DFT results

Task: estimate the r2SCAN meta-GGA result for Cr dissolved in wolfram [Pm-3n] (remark: this method missed its lab check).
Answer: equilibrium activation energy of diffusion as an interstitial, from its most stable site 6.32 eV

Q: What does RPBE//rev-vdW-DF2 give for SiH3Cl(ads) → SiH2Cl(ads) + H(ads) on Si-terminated CoSi2(111), CO-precovered at 3.6 nm⁻² (1.12 nm² surface supercell) (remark: DFT didn't follow the whole path)?
A: The reverse activation barrier from the separately adsorbed products is 1.03 eV and the energy of the transition state relative to the gas-phase reactant is 1.06 eV.

Task: estimate the r2SCAN+rVV10 result for a surface O atom (bonded to Hf, and to Si of the adsorbate; accepting an H bond from O; 1.0 Å below the adsorbate-free surface's top heavy atom) beside reacted SiI4 (split into I3Si (on O) and I (on Hf)) on amorphous HfO2 with 6.7 OH groups/nm² (adsorbate coverage of 0.84 per nm²) (remark: one small patch, and a learned potential made the glass; other products may be lower).
Answer: bond length O-Hf 2.14 Å, bond length O-Si (to the adsorbate) 1.61 Å and hydrogen-bond length from H to its acceptor (accepted from O) 1.66 Å

Q: What does PBEsol on HSE06 geometries give for the Ga_Ge-S_Ge complex in α-germanium (at the measured lattice, charge 0, spin 1/2, about C3v symmetry, nucleus: Ge with 4 Ge at 2.45 to 2.46 Å, 3.94 Å from the atom with the most spin, mean of 6 alike) (remark: the cell is far too small for this state; sensitive to the k-mesh; rough, as it's sensitive to the k-mesh; the isotropic part lacks core polarization)?
A: The isotropic ⁷³Ge hyperfine coupling a is -17.4 MHz and the axial ⁷³Ge hyperfine coupling b (A∥ = a + 2b) is -0.36 MHz.

Task: estimate the DFT-LDA result for ZnS (wurtzite), Mg content 8.33% of cation sites (zero stress, one Zn44Mg4S48 SQS supercell, coherent switching path through the planar layered-hexagonal structure) (remark: not checked against measurements).
Answer: switching barrier 331.4 meV per formula unit and energy of the reversed state relative to the start, with the dopants left in place 0.0 meV per formula unit

Q: What does r2SCAN+rVV10 give for initially bare Ru(10-10), after adsorbing 8.7 I per nm² (0.92 nm² cell) (remark: its electronic state is in doubt; r2SCAN+rVV10's magnetism here may be an artefact)?
A: The number of broken back bonds in the cell is 0.

Task: estimate the HSE06 hybrid DFT result for tetragonal (P42/nmc) HfO2 with S on 3.12% of the anion sites (σ = 0, Hf32O62S2 supercell) (remark: not checked against measurements; the tetragonal cell is distorted, and is tetragonal only on average).
Answer: mean optical permittivity 4.56

Task: estimate the r2SCAN meta-GGA result for the C_S-C_S complex in 2H-tungsten(IV) sulfide (2H polytype, at the measured lattice, charge -1, D3h symmetry, local vibrational mode: the 2nd highest of 5, shared by the defect's C and C, 2-fold degenerate).
Answer: share of the mode's kinetic energy (on one of the defect's two C) 0.50 and share of the mode's kinetic energy (on the other of the defect's two C) 0.49

Q: What does r2SCAN meta-GGA give for a vacancy of S next to a vacancy of S in zinc-blende ZnS [F-43m] (charge +2)?
A: The Bader charge of Zn (one atom 1.0 Å from the defect's centre) is 0.39 e, the Bader charge of S (one atom 2.6 Å from the defect's centre) is -0.94 e, the Bader charge of S (one atom 2.7 Å from the defect's centre) is -0.94 e, the Bader charge of Zn (one atom 2.8 Å from the defect's centre) is 0.73 e, the Bader charge of Zn (one atom 3.5 Å from the defect's centre, the lower in value of 2 sorts there) is 0.78 e and the Bader charge of Zn (one atom 3.5 Å from the defect's centre, the higher in value of 2 sorts there) is 0.90 e.

Task: estimate the HSE06 + one-dimensional multiphonon theory result for a W_Ti center in rutile (titanium(IV) oxide) (total spin moment of 1 μB in the +1 charge state and 2 μB in the 0 charge state) (remark: depends on the cell's size; from an extrapolated curve; other routes probably dominate; such values missed their lab check badly, and real capture can be far faster).
Answer: direct multiphonon capture cross-section at 300 K (electron capture at charge +1) 8.2e-17 cm², direct multiphonon capture cross-section at 150 K (electron capture at charge +1) 4.6e-17 cm², direct multiphonon capture cross-section at 450 K (electron capture at charge +1) 1.2e-16 cm², direct multiphonon capture coefficient at 300 K (electron capture at charge +1) 1e-09 cm³/s and activation energy of the capture cross-section near 300 K (electron capture at charge +1) 0.03 eV

Task: estimate the r2SCAN meta-GGA result for an O atom (bonded to 1 Ga and 2 Zn; 3.69 Å from the defect) at an O vacancy (charge +2; the missing O was bonded to 2 Ga and 2 Zn; nearest metals Zn at 2.1 Å, Ga at 2.2 Å, Ga at 2.5 Å, Zn at 2.6 Å and Zn at 3.1 Å) in amorphous Ga-Zn oxide (Ga:Zn = 1:2) (remark: not checked against measurements; a learned potential made the glass; includes a lasting rearrangement of the glass; without the cell's charged background, about 0.2 eV higher per unit of positive charge; with the core hole its sign may differ).
Answer: initial-state O 1s binding-energy shift (relative to its element's mean in the defect-free film) -0.17 eV and initial-state O 1s binding-energy shift (relative to the same atom without the defect) -0.02 eV

Q: What does PBEsol ΔSCF on r2SCAN+rVV10 geometries give for an N atom (in C10H24N3O3W; bonded to C and W; one of 2 alike) of the adsorbed product of the step O-W(NtBu)2(NMe2)* + O3 → O-W(NtBu)2(NMeCH2-OOOH)* (earlier: W(NtBu)2(NMe2)2 binds at O-H and loses NMe2 as HNMe2) on (101) face of alpha-cristobalite SiO2 carrying 4.9 hydroxyls per square nanometre as single silanols (adsorbate coverage of 0.61 per nm²) (remark: its lab check passed, but had no case like this; the product may have lower forms)?
A: The core-level N 1s binding energy (from the vacuum level of the adsorbate-free surface, calibrated to one measured line) is 403.01 eV.

Task: estimate the rev-vdW-DF2 result for an ordered monolayer of the sulfonic acid C4H10O3S (R-SO3H → RSO3* + H*, R = butyl, H* on a surface anion) on uncoated AlN(10-10) substrate (2.59 × 10¹⁴ molecules/cm², 2 per cell).
Answer: number of gauche bonds in the tails 0 per cell, mean number of bonds to the surface 2 per molecule and mean bond length from the molecule's O to the surface's Al 1.87 Å

Q: What does r2SCAN meta-GGA give for a Re_W center in tungsten mononitride [Pm-3m]?
A: The Bader charge of Re is 1.11 e, the magnetic moment of Re is 0 μB, the relaxation volume is -0.9 Å³ and the shortest Re-N distance is 1.99 Å.

Q: What does HSE06 on r2SCAN geometries give for heavily zinc-doped 3C-SiC (F-43m, doping concentration 1.5×10²¹ cm⁻³, 3.12% C-site substitution) (neutral dopants on a regular lattice, r2SCAN cell of the dopant-free crystal, SOC off) (remark: not checked against measurements)?
A: The theoretical band gap of the undoped host is 2.223 eV.

Task: estimate the HSE06-D3(BJ)//r2SCAN+rVV10 result for the etch step (*N)2(*NH)SiCl + HCl(g) → (*N)(*NH)SiCl2 + *NH (HCl breaking the Si-N back bond (to *N)) on β-Si3N4(0001) with 6.0 Cl and 6.0 NH per nm² (1.50 nm² cell) (remark: one edge is a state of the slab's back; the saddle covers only a later part of the step; the saddle may be that of another motion).
Answer: theoretical gap of the thin slab with its surface states (at the transition state) 4.97 eV